Computed values

clean Cu(111), MoCl5 adsorbed on a full inhibitor layer of 3-hexyne (bound by hexyne → C6H9* + ½ H2; 2.7 per nm²), 1.48 nm² cell | r2SCAN+rVV10 | shortest adsorbate–surface Cl–Cu distance (Cl of the adsorbate, Cu of the surface): 2.57 Å | precursor Mo height above the top non-hydrogen atom of the undisturbed layer: 1.0 Å | Q_Bader(adsorbate): -0.81 e
Cu2O(100) with 5.6 bridging OH per nm² (a model of copper's native oxide), HfCl4 adsorbed on a full inhibitor layer of acetic acid (bound by AcOH + OH* → C2H3O2* + H2O; 5.6 per nm²), less one molecule per cell,, 1.43 nm² cell | r2SCAN+rVV10 | shortest adsorbate–surface Cl–Cu distance (Cl of the adsorbate, Cu of the surface): 2.24 Å | closest approach of the molecule's Hf to any inhibitor O atom: 2.17 Å | shortest adsorbate–surface Hf–O distance (Hf of the adsorbate, O of the surface): 2.08 Å | precursor Hf height above the top non-hydrogen atom of the undisturbed layer: -0.4 Å | Q_Bader(adsorbate): -0.05 e